With DFT-HSE06, we obtain for Mn on In's site in bixbyite In2O3 in Ia-3 (charge 0, spin 2, on the In site with 6 O at a mean 2.19 Å, about C2 symmetry, nucleus: In with 6 O at 2.14 to 2.25 Å, 3.39 Å from the atom with the most spin, mean of 2 alike) a quadrupolar coupling constant C_Q of ¹¹⁵In of -132 MHz, a quadrupolar asymmetry parameter η_Q of 0.68, a local spin population from Voronoi analysis of 0.002 electrons, a spin-up minus spin-down s occupation in the atom's PAW sphere of 0.001 electrons and an integrated p spin density inside the atomic PAW sphere of 0.001 electrons.